DFT results

a bilayer of H-MoSeTe (Se-Mo-Te from the bottom) on H-MoSeTe (Te-Mo-Se from the bottom) sliding from AbA BcB to AbA CaC stacking (stacking listed bottom to top, anions in uppercase) was studied in rev-vdW-DF2 (remark: not checked against measurements; sensitive to the choice of valence shells), where its shear domain wall energy γDW from the Frenkel-Kontorova model equals 0.946 eV/nm, its EDW (tensile wall, FK model) equals 1.506 eV/nm and its tensile domain wall width (Frenkel-Kontorova model) equals 5.44 nm.

Within rev-vdW-DF2, bilayer WSSe along the AbA BcB → AbA CaC sliding path (bottom layer S-W-Se, top layer Se-W-S, read upward) (-2% in-plane biaxial strain, sites labeled bottom to top, uppercase for anions and lowercase for cations) (remark: not checked against measurements; sensitive to the choice of valence shells) is found to have a shear domain wall energy γDW from the Frenkel-Kontorova model of 0.956 eV/nm, an EDW (tensile wall, FK model) of 1.501 eV/nm and a tensile domain wall width (Frenkel-Kontorova model) of 7.45 nm.

Within rev-vdW-DF2, a bilayer of H-WSTe (Te-W-S from the bottom) on H-WSTe (S-W-Te from the bottom) sliding from AbA BcB to AbA CaC stacking (stacking listed bottom to top, anions in uppercase) (remark: not checked against measurements; sensitive to the choice of valence shells) is found to have a shear domain wall energy γDW from the Frenkel-Kontorova model of 0.891 eV/nm, an EDW (tensile wall, FK model) of 1.383 eV/nm and a tensile domain wall width (Frenkel-Kontorova model) of 6.75 nm.

a bilayer of BiTeI (Te-Bi-I from the bottom) on BiTeI (I-Bi-Te from the bottom) sliding from AcB CaB to AcB AbC stacking (sites lettered from the bottom, anions in capitals) was studied in optB86b-vdW (remark: not checked against measurements; sensitive to the choice of valence shells), where its shear domain wall energy γDW from the Frenkel-Kontorova model equals 0.587 eV/nm, its EDW (tensile wall, FK model) equals 0.982 eV/nm and its tensile domain wall width (Frenkel-Kontorova model) equals 3.88 nm.

Within rev-vdW-DF2, bilayer GaS (parallel, AbbA BccB → AbbA CaaC sliding) (+2% in-plane biaxial strain, sites labeled bottom to top, uppercase for anions and lowercase for cations) (remark: not checked against measurements) is found to have a shear domain wall energy γDW from the Frenkel-Kontorova model of 0.693 eV/nm, an EDW (tensile wall, FK model) of 1.092 eV/nm and a tensile domain wall width (Frenkel-Kontorova model) of 6.35 nm.

Within optB86b-vdW, bilayer MoSSe along the AbA BcB → AbA CaC sliding path (bottom layer Se-Mo-S, top layer S-Mo-Se, read upward) (under 8 GPa of vertical compressive stress, atomic planes lettered upward, capitals mark anions) (remark: not checked against measurements; sensitive to the choice of valence shells) is found to have a shear domain wall energy γDW from the Frenkel-Kontorova model of 1.778 eV/nm, an EDW (tensile wall, FK model) of 2.854 eV/nm and a tensile domain wall width (Frenkel-Kontorova model) of 3.18 nm.

α-In2Se3-structured In2S3 bilayer, back to back with the fourfold sides outermost, AbBcA BaCcB → AbBcA CbAaC sliding (-2% in-plane biaxial strain, sites labeled bottom to top, uppercase for anions and lowercase for cations) was studied in optB86b-vdW (remark: not checked against measurements; a layer's own planes slip at some shifts, so it may keep its form only by symmetry), where its shear domain wall energy γDW from the Frenkel-Kontorova model equals 0.662 eV/nm, its EDW (tensile wall, FK model) equals 1.245 eV/nm and its tensile domain wall width (Frenkel-Kontorova model) equals 6.50 nm.

Within r2SCAN+rVV10, an Te/Te-interfaced GaSe-type Ga2SeTe bilayer, atomic planes Se-Ga-Ga-Te-Te-Ga-Ga-Se from the bottom, sliding AbbA BccB to AbbA CaaC (stacking listed bottom to top, anions in uppercase) (remark: not checked against measurements) is found to have a shear domain wall energy γDW from the Frenkel-Kontorova model of 0.668 eV/nm, an EDW (tensile wall, FK model) of 1.085 eV/nm and a tensile domain wall width (Frenkel-Kontorova model) of 7.08 nm.